We ran PET-OMat-S (machine-learned potential) on Rb2Sc2Bi2S (I4/mmm) and found that its formation energy is -0.94 eV per atom.

We ran MACE-MPA-0 (machine-learned potential) on tetragonal BeCdSi2As4 (I-4) and found that its formation energy is -0.13 eV per atom.

We ran SevenNet-0+D3(BJ) (machine-learned potential) on BaAgSbO4 (P-42c) and found that its formation energy is -1.42 eV per atom.

As measured, SrMoO4 (I41/a) has a formation enthalpy of -1561.1 kJ/mol (298 K). When scheelite-type SrMoO4 (I41/a) is calculated with rVV10, the formation energy is -2.78 eV per atom.

When trigonal ordered Sn1.25Si0.75C (P3m1) is calculated with DFT-r2SCAN, the formation energy is 0.53 eV per atom.

When SrHOBr (P63mc) is calculated with MACE-MPA-0 (machine-learned potential), the formation energy is -2.18 eV per atom.

When monoclinic SrTaCl7 (P21/m) is calculated with DFT-PBEsol, the formation energy is -1.65 eV per atom.

When tetragonal Cr3Al4 (I4/mmm) is calculated with SCAN, the formation energy is -0.19 eV per atom.

When tetragonal CoVAl (I4mm) is calculated with DFT-HSE06 (remark: doubtful: it includes the strain energy of another functional's geometry), the formation energy is -0.17 eV per atom.

When C16H4I4N4 (P-1) is calculated with rVV10, the formation energy is 0.12 eV per atom.

We ran WC on monoclinic Ga7P2As3Sb2 (Cm) and found that its formation energy is -0.25 eV per atom.

We ran DFT-r2SCAN on tetragonal KCuBi2O2Se2 (P-4m2) and found that its formation energy is -0.66 eV per atom.

When a two-dimensional (2D) nanosheet of ZrSnSSe3 is calculated with MACE-MPA-0 (machine-learned potential), the formation energy is -0.84 eV per atom.

When tetragonal Mg2Sc2Pd3Pt9 (I4/mmm) is calculated with BEEF-vdW (remark: doubtful: it includes the strain energy of another functional's geometry), the formation energy is -0.75 eV per atom.

When Fe7Ga3 (C2/m) is calculated with DFT-r2SCAN, the formation energy is -0.11 eV per atom.

When tetragonal copper(II) tantalate (P-421m) is calculated with WC (remark: doubtful: it includes the strain energy of another functional's geometry), the formation energy is -2.47 eV per atom.

We ran AM05 on monoclinic La3Cu2Zn4 (C2/m) (remark: doubtful: it includes the strain energy of another functional's geometry) and found that its formation energy is -0.21 eV per atom.

When elpasolite Cs2ScAgBr6 is calculated with DFT-r2SCAN, the formation energy is -1.87 eV per atom.

We ran DFT-r2SCAN on monoclinic CrZn6Ga6 (C2/m) and found that its formation energy is 0.05 eV per atom.

When thortveitite (scandium disilicate) (C2/m) is calculated with DFT-PBEsol, the formation energy is -3.27 eV per atom.

When tetragonal CaNi2AlIn (I-4m2) is calculated with DFT-r2SCAN, the formation energy is -0.29 eV per atom.

When monoclinic SrAu2ZnSn (C2) is calculated with DFT-r2SCAN, the formation energy is -0.55 eV per atom.

When rhombohedral CuInSi2O6 (R3) is calculated with DFT (LDA) (remark: doubtful: it includes the strain energy of another functional's geometry), the formation energy is -2.36 eV per atom.

When orthorhombic Ag9Li (Pmmm) is calculated with optPBE-vdW, the formation energy is -0.05 eV per atom.

We ran MACE-MPA-0 (machine-learned potential) on monoclinic VAg (P21/m) (remark: doubtful) and found that its formation energy is 0.22 eV per atom.

We ran vdW-DF-C09 on cubic Ti6IrBi (Pm-3) and found that its formation energy is -0.36 eV per atom.

When trigonal InBNSb (P3m1) is calculated with PET-OMAD-S (machine-learned potential) (remark: doubtful: it includes the strain energy of another functional's geometry), the formation energy is 0.25 eV per atom.

When trigonal KLuFeCl6 (P312) is calculated with DFT-PBEsol, the formation energy is -1.69 eV per atom.

We ran DFT-HSE06 on KMn2F7 (Cmmm) and found that its formation energy is -2.74 eV per atom.

When trigonal ordered PtS1.5Se0.25Te0.25 (P3m1) is calculated with r2SCAN+rVV10, the formation energy is -0.45 eV per atom.

We ran DFT-PBEsol on orthorhombic InZrSc5Sn (Amm2) and found that its formation energy is -0.39 eV per atom.

We ran DFT-HSE06 on monoclinic In5AlP4Sb2 (Pm) (remark: doubtful: it includes the strain energy of another functional's geometry) and found that its formation energy is -0.28 eV per atom.